Al(N(CH3)2)(dmap) adsorbed on Al/Cu-terminated θ-CuAl2(101), dmap: 1-dimethylamino-2-propoxide by r2SCAN+rVV10//rev-vdW-DF2 (remark: the same calculation in rev-vdW-DF2 missed its lab check) -> formation energy w.r.t. Al(s) + CH4(g) + H2O(g) + NH3(g) + H2(g) 3.26 eV
HfH(NH2)Cl on the Hf/N-terminated (100) surface of HfN by optB88-vdW//rev-vdW-DF2 (remark: the same calculation in rev-vdW-DF2 missed its lab check) -> formation energy relative to Hf(s), HCl(g), NH3(g) and H2(g) -4.40 eV
Al-vacancy defect near the interface between Al2O3 and Al0.25Ga0.75N(0001), 3.4 Å into the Al0.25Ga0.75N from interface 1, the Ga face, (0001), of Al0.25Ga0.75N against Al2O3, at a site bonded to 4 N, Fermi level at the VBM of Al0.25Ga0.75N, against fcc Al by HISS (remark: one site in one model; the defect moves or rebonds away from this site; a hybrid's energy for a metal is a doubtful reference; not checked against measurements) -> formation energy (q = +4) 5.82 eV, formation energy (q = +3) 6.66 eV, formation energy (q = +2) 7.83 eV
Rh(CH2CHCH2)(CH2CHCH)(ads) on Rh(100) by optB88-vdW//rev-vdW-DF2 (remark: the same calculation in rev-vdW-DF2 missed its lab check) -> formation energy with Rh(s), CH4(g) and H2(g) as reference states 4.32 eV
hafnium substituting for gallium near the interface of amorphous HfO2 on amorphous InGa3Zn2O8, 6.2 Å into the amorphous InGa3Zn2O8 from interface 1, at a site bonded to 5 O, Fermi level at the VBM of amorphous InGa3Zn2O8, against hcp Hf and α-Ga by HSE06 hybrid DFT (remark: one site in one model; a hybrid's energy for a metal is a doubtful reference; not checked against measurements) -> formation energy (q = +1) -7.11 eV
N on O's site near the interface of amorphous HfO2 on amorphous InGaZn4O7, 0.7 Å into the amorphous HfO2 from interface 2, at a site bonded to 3 Hf, Fermi level at the VBM of amorphous InGaZn4O7, against N2 molecules and O2 molecules by r2SCAN meta-GGA (remark: one site in one model; not checked against measurements) -> formation energy (q = 0) 5.24 eV, formation energy (q = -1) 6.50 eV
CCHN on the Co/Si-terminated (110) surface of CoSi2 by RPBE//rev-vdW-DF2 (remark: the same calculation in rev-vdW-DF2 missed its lab check) -> energy of formation from CH4(g), NH3(g) and H2(g) 3.99 eV
Al(hfac)I adsorbed on Al/Cu-terminated η2-CuAl(001) (axes b < c < a), hfac: hexafluoroacetylacetonate by RPBE//rev-vdW-DF2 (remark: the same calculation in rev-vdW-DF2 missed its lab check) -> ΔE_f relative to Al(s), HI(g), H2O(g), CH4(g), HF(g) and H2(g) 7.77 eV
H_i near a-SiO2 on β-Ga2O3(-201), 1.6 Å into the amorphous SiO2 from interface 2, bonded to 1 O at charge +1, bonded to 1 Ga at charge -1, Fermi level at the VBM of β-Ga2O3, against H2 molecules by r2SCAN meta-GGA (remark: one site in one model; the H stays a proton, with its electrons on the stack's own atoms; not checked against measurements) -> formation energy (q = 0) 1.95 eV
nitrogen substituting for oxygen near the interface of amorphous SiO2 on amorphous InGaZnO4, 2.5 Å into the amorphous InGaZnO4 from interface 1, at a site bonded to 1 Ga + 1 In + 1 Zn, Fermi level at the VBM of amorphous InGaZnO4, against N2 molecules and O2 molecules by HSE06 hybrid DFT (remark: one site in one model; includes a wider rearrangement of the stack; not converged with the cell's size; not checked against measurements) -> formation energy (q = +2) 0.86 eV, formation energy (q = +1) 3.30 eV
H_i near a-Al2O3 on β-Ga2O3(-201), 4.2 Å into the amorphous Al2O3 from interface 2, bonded to 1 O at charge +1, bonded to 2 Al at charge -1, Fermi level at the VBM of β-Ga2O3, against H2 molecules by r2SCAN meta-GGA (remark: one site in one model; not checked against measurements) -> formation energy (q = +1) -3.08 eV, formation energy (q = 0) 2.30 eV
H interstitial near the amorphous La2O3/amorphous SiO2 interface, 5.5 Å into the amorphous La2O3 from interface 1, bonded to 1 La + 1 O at charge +2, bonded to 4 La at charge -1, Fermi level at the VBM of amorphous La2O3, against H2 molecules by r2SCAN meta-GGA (remark: one site in one model; not converged with the cell's size; its depth differs with its charge; not checked against measurements) -> formation energy (q = -1) 2.44 eV